First-principles data

## GaZnMgPN4 in No. 7
DD-r²SCANH+SOC results
calculated E_gap: 4.64 eV

## Al4GaPAs4 (1 0 0) surface in No. 44, thickness t = 8.0 Å
vdW-DF-cx results
calculated E_gap: 1.24 eV

## Sn2BiSbSeS4 in Cm
r²SCAN results
remark: doubtful: the gap is so narrow that the bands may be crossed or inverted
calculated E_gap: 0.08 eV

## SnRhTe (0 1 0) surface in No. 14, thickness t = 9.9 Å
HISS+SOC results
remark: doubtful: so small a gap may close between the k-points
calculated E_gap: 0.09 eV

## SnGaInPt3La3 in No. 6
HSE12s results
calculated E_gap: 0.00 eV

## Bi3SbTe2 (0 1 0) surface in No. 15, thickness t = 7.0 Å
vdW-DF-cx results
calculated E_gap: 0.00 eV

## BiSc3S6 in No. 11
r²SCANh results
calculated E_gap: 2.46 eV

## beta-Ta2N (11-20) surface, thickness t = 10.5 Å
HSE06 results
calculated E_gap: 0.00 eV
experiment: bulk Ta2N (hexagonal, P63/mmc): band gap 0 eV (metallic, no gap)

## AlCu2TeSe2 (1 1 0) surface in No. 36, thickness t = 11.9 Å
PBEsol results
calculated E_gap: 0.00 eV

## BaCaSi in Pnma, (100) surface, 12.7 Å film
HSE06 results
remark: doubtful: the gap is so narrow that the bands may be crossed or inverted
calculated E_gap: 0.11 eV

## La4PdNi in P4/mcc
HSE06 results
calculated E_gap: 0.00 eV

## Cu2RuTa (1 0 0) surface in No. 139, thickness t = 9.1 Å
N12 results
calculated E_gap: 0.00 eV

## AlPd2Zr2Sb in No. 122
PBEsol results
calculated E_gap: 0.51 eV

## InYBi2O6 in No. 7
HSE06 results
calculated E_gap: 4.18 eV

## Sn2VO6 in No. 12
HSE06 results
calculated E_gap: 2.96 eV

## Bi4Mg4Na2KCs in No. 107
evGW@r²SCAN results
calculated E_gap: 0.90 eV

## Al2GaB3N6 in P31m
r²SCAN results
calculated E_gap: 4.56 eV

## AlFeRuTi (1 1 0) surface in No. 216, thickness t = 6.3 Å
PBEsol results
calculated E_gap: 0.00 eV

## Al2MgB6, thin (10-10)-oriented layer, ~14 Å thick ({11-20} of the parent hexagonal lattice), outermost Al replaced by In
HSE06 results
calculated E_gap: 0.00 eV

## Bi2Pd4InSb in No. 44
PBEsol results
calculated E_gap: 0.00 eV

## Ta5NbTe8 in Pm
PBEsol results
calculated E_gap: 0.00 eV

## RaLi2GeSe4 in No. 121
MS0 results
calculated E_gap: 2.09 eV

## Zn4Sc5La, thin (101)-oriented layer, thickness ≈ 10 Å, indices referred to the ordered cell
HISS results
calculated E_gap: 0.00 eV

## Ga4Fe4Y3 (0 0 1) surface in No. 217, thickness t = 10.9 Å
PBEsol+DMFT results
calculated E_gap: 0.00 eV

## Li2PbGeSe4 in I-42m, (100) surface, 10.3 Å film
HSE06 results
calculated E_gap: 2.29 eV

## PdRhBaSb2 (1 0 0) surface in No. 129, thickness t = 7.0 Å
PBEsol results
calculated E_gap: 0.00 eV

## Co2PtSi2, (100) film, about 13 Å thick (on the ordered crystal's own axes)
rev-vdW-DF2 results
calculated E_gap: 0.00 eV

## Sc2SeS (11-20) surface in No. 160, thickness t = 10.9 Å
WC results
calculated E_gap: 0.00 eV

## WTe3 in No. 11
HSE06 results
calculated E_gap: 0.00 eV

## Ru4MnV5 (1 1 0) surface in No. 123, thickness t = 8.3 Å
HSE12s results
calculated E_gap: 0.00 eV

## CoCuK2H6, thin (11-20)-oriented layer, about 11 Å thick, orientation given in the ordered crystal's axes, with fluorine in place of the outermost hydrogen
HISS results
calculated E_gap: 2.76 eV

## HgGa2Te2Se2 in P1
r²SCAN results
calculated E_gap: 1.13 eV